Simulation summary

NaSnN in P63mc, No. 186 | r²SCAN+rVV10 | rms thermal displacement of Na atoms parallel to c at 298 K: 0.109 Å | rms thermal displacement of Na atoms normal to the c axis at 298 K: 0.116 Å | rms thermal displacement of Sn atoms parallel to c at 298 K: 0.087 Å | rms thermal displacement of Sn atoms normal to the c axis at 298 K: 0.074 Å | rms thermal displacement of N atoms parallel to c at 298 K: 0.100 Å | rms thermal displacement of N atoms normal to the c axis at 298 K: 0.080 Å
Na2CrH2F8 in C2/m, No. 12 | r²SCAN+U | root-mean-square displacement of sodium atoms along a at 298 K: 0.124 Å | b-axis RMS displacement of Na at 298 K: 0.132 Å | rms thermal displacement of Na atoms parallel to c at 298 K: 0.131 Å | root-mean-square displacement of chromium atoms along a at 298 K: 0.095 Å | b-axis RMS displacement of Cr at 298 K: 0.098 Å | rms thermal displacement of Cr atoms parallel to c at 298 K: 0.091 Å
delafossite CuScO2 in R-3m | DFT-r2SCAN | rms thermal displacement of Cu atoms parallel to c at 298 K: 0.066 Å | rms thermal displacement of Cu atoms normal to the c axis at 298 K: 0.140 Å | rms thermal displacement of Sc atoms parallel to c at 298 K: 0.094 Å | rms thermal displacement of Sc atoms normal to the c axis at 298 K: 0.064 Å | rms thermal displacement of O atoms parallel to c at 298 K: 0.070 Å | rms thermal displacement of O atoms normal to the c axis at 298 K: 0.080 Å
SrMnSeO6 in P312, No. 149 | r²SCAN+U | rms thermal displacement of Sr atoms parallel to c at 298 K: 0.070 Å | rms thermal displacement of Sr atoms normal to the c axis at 298 K: 0.088 Å | rms thermal displacement of Mn atoms parallel to c at 298 K: 0.075 Å | rms thermal displacement of Mn atoms normal to the c axis at 298 K: 0.057 Å | rms thermal displacement of Se atoms parallel to c at 298 K: 0.070 Å | rms thermal displacement of Se atoms normal to the c axis at 298 K: 0.056 Å
Li2ZnW2O8 in P-1, No. 2 | DFT-r2SCAN | root-mean-square displacement of tungsten atoms along a at 298 K: 0.065 Å | b-axis RMS displacement of W at 298 K: 0.064 Å | rms thermal displacement of W atoms parallel to c at 298 K: 0.065 Å | root-mean-square displacement of oxygen atoms along a at 298 K: 0.083 Å | b-axis RMS displacement of O at 298 K: 0.084 Å | rms thermal displacement of O atoms parallel to c at 298 K: 0.085 Å
scandium(III) selenide (Sc2Se3) in R-3m, No. 166 | r²SCAN+rVV10 | rms thermal displacement of Sc atoms parallel to c at 298 K: 0.109 Å | rms thermal displacement of Sc atoms normal to the c axis at 298 K: 0.093 Å | rms thermal displacement of Se atoms parallel to c at 298 K: 0.098 Å | rms thermal displacement of Se atoms normal to the c axis at 298 K: 0.093 Å
Na4LiCe3Se8 in R-3m, No. 166 | r²SCAN+rVV10 | rms thermal displacement of Na atoms parallel to c at 298 K: 0.136 Å | rms thermal displacement of Na atoms normal to the c axis at 298 K: 0.149 Å | rms thermal displacement of Li atoms parallel to c at 298 K: 0.214 Å | rms thermal displacement of Li atoms normal to the c axis at 298 K: 0.228 Å | rms thermal displacement of Ce atoms parallel to c at 298 K: 0.107 Å | rms thermal displacement of Ce atoms normal to the c axis at 298 K: 0.092 Å
MgTe6O13 in R-3, No. 148 | DFT-r2SCAN | rms thermal displacement of Mg atoms parallel to c at 298 K: 0.085 Å | rms thermal displacement of Mg atoms normal to the c axis at 298 K: 0.089 Å | rms thermal displacement of Te atoms parallel to c at 298 K: 0.080 Å | rms thermal displacement of Te atoms normal to the c axis at 298 K: 0.091 Å | rms thermal displacement of O atoms parallel to c at 298 K: 0.103 Å | rms thermal displacement of O atoms normal to the c axis at 298 K: 0.106 Å
YPtAs in P63/mmc, No. 194 | DFT-r2SCAN | rms thermal displacement of Y atoms parallel to c at 298 K: 0.080 Å | rms thermal displacement of Y atoms normal to the c axis at 298 K: 0.091 Å | rms thermal displacement of Pt atoms parallel to c at 298 K: 0.112 Å | rms thermal displacement of Pt atoms normal to the c axis at 298 K: 0.079 Å | rms thermal displacement of As atoms parallel to c at 298 K: 0.098 Å | rms thermal displacement of As atoms normal to the c axis at 298 K: 0.074 Å
manganese niobate (MnNb2O6) in Pbcn, No. 60 | r²SCAN+U | root-mean-square displacement of manganese atoms along a at 298 K: 0.078 Å | b-axis RMS displacement of Mn at 298 K: 0.084 Å | rms thermal displacement of Mn atoms parallel to c at 298 K: 0.076 Å | root-mean-square displacement of niobium atoms along a at 298 K: 0.064 Å | b-axis RMS displacement of Nb at 298 K: 0.064 Å | rms thermal displacement of Nb atoms parallel to c at 298 K: 0.060 Å
Nb4AlC3 in P63/mmc | DFT-r2SCAN | rms thermal displacement of Nb atoms parallel to c at 298 K: 0.050 Å | rms thermal displacement of Nb atoms normal to the c axis at 298 K: 0.049 Å | rms thermal displacement of Al atoms parallel to c at 298 K: 0.060 Å | rms thermal displacement of Al atoms normal to the c axis at 298 K: 0.097 Å | rms thermal displacement of C atoms parallel to c at 298 K: 0.060 Å | rms thermal displacement of C atoms normal to the c axis at 298 K: 0.058 Å
BiSiF7 in P21, No. 4 | DFT-r2SCAN | root-mean-square displacement of fluorine atoms along a at 298 K: 0.124 Å | b-axis RMS displacement of F at 298 K: 0.131 Å | rms thermal displacement of F atoms parallel to c at 298 K: 0.115 Å